Computed values

SrMgCu2Zn2 [P-3m1] by DFT-PBEsol => V/N 18.9 Å³/atom
orthorhombic Ga5AlAs4Sb2 [Pmm2, no. 25] by DFT-PBEsol => heat of formation -0.24 eV atom⁻¹
rhombohedral VNbC2 [R-3m, no. 166] by RPA@r2SCAN => heat of formation -0.54 eV atom⁻¹
LaH2I [P-3m1], +1.8% shear strain between [11-20] and [0001] by DD-r2SCANH => computed minimum direct band gap 4.085 eV
triclinic CuCdHgAs2O8 [P1, no. 1] by DFT-r2SCAN => maximum zone-centre vibrational frequency of the computational cell 846.6 1/cm, largest atomic spin magnetic moment 0.690 Bohr magnetons
wurtzite InSb [P6_3mc, no. 186], +1.5% uniaxial strain along [0001] by DFT-HSE06 => computed minimum direct band gap 0.249 eV, strain energy Es 2.101 meV atom⁻¹, σ (uniaxial, tension positive) 1.417 GPa; vs experiment: unstrained InSb (ZnS type, F-43m): band gap 0.17 eV (298 K)
monoclinic CsCdInBr2Cl4 [C2, no. 5], on the lattice of CsZnInBr2Cl4 by TM => computed energy band gap 3.61 eV
orthorhombic V5Ir [Cmmm, no. 65] by r2SCAN-L => density of electronic states g(E) within roughly 0.2 eV on either side of the Fermi level 0.801 states/eV per atom
orthorhombic Sr2OIBr [Ima2, no. 46], +1.5% biaxial strain in the (100) plane by r2SCANh => computed energy band gap 4.66 eV
monoclinic NbAl7 [P2/m, no. 10] by PET-OMAD-S (machine-learned potential) => heat of formation -0.11 eV atom⁻¹
orthorhombic VGe3S8 [Immm, no. 71] by MACE-MPA-0 (machine-learned potential) (remark: not the ground state) => V/N 19.7 Å³/atom
trigonal Ba2ZnF6 [P-3m1, no. 164], -1.5% uniaxial strain along [0001] by DFT-PBEsol => V/N 14.2 Å³/atom
Pd3Ag [Pm-3m] by rev-vdW-DF2 => V/N 15.6 Å³/atom
monoclinic Ca2ZnCd3Ga2Al2 [C2, no. 5] by DFT-PBEsol => V/N 20.9 Å³/atom
enargite-type Cu3PS4, -1.6% biaxial strain in the (001) plane by DFT-PBEsol => minimum optical phonon frequency ω_min at the Γ point (imaginary modes negative) 64.37 1/cm
monoclinic CaAs2 [P2_1/m, no. 11] by PET-OMAD-S (machine-learned potential) => K0 52 GPa
orthorhombic Ca4NSbTe [Cmcm, no. 63] by DFT-PBEsol => minimum optical phonon frequency ω_min at the Γ point (imaginary modes negative) 76.22 1/cm
tetragonal Y4ZrCu [P4/mmm, no. 123] by SevenNet-l3i5 (machine-learned potential) => V/N 27.1 Å³/atom
orthorhombic PbGe2 [Imm2, no. 44] by optB88-vdW => V/N 30.4 Å³/atom
tetragonal ordered Sn0.5Ge0.5Te2 [P-42c, no. 112] by PET-MAD-S 1.6 (machine-learned potential) => C44 16.72 GPa, maximum zone-centre vibrational frequency of the computational cell 251.4 1/cm, VRH Poisson's ratio 0.293, aggregate compressional wave velocity VP 2.447 km s⁻¹, shear sound speed (polycrystalline) 1.324 km s⁻¹, Debye temperature from elastic constants 132.4 K
monoclinic AuGaSTe [Cc, no. 9] by DFT-PBEsol => density 7.176 g/cm3, mean distance to the closest neighbouring atom 2.384 Å, lattice parameter a 9.017 Å, cell length b 8.813 Å, cell parameter along the c axis 6.670 Å, β (conventional cell) 131.9 deg
CV2 [P-3m1], +1.8% shear strain between [0001] and [1-100] by DFT (LDA) => minimum optical phonon frequency ω_min at the Γ point (imaginary modes negative) 213.8 1/cm
rhombohedral Ba4N2FI [R-3m, no. 166] by DFT-r2SCAN => V/N 27.2 Å³/atom
orthorhombic InAl3P2Sb2 [Cmm2, no. 35] by DFT (LDA) => conduction-band effective mass 0.15 m_0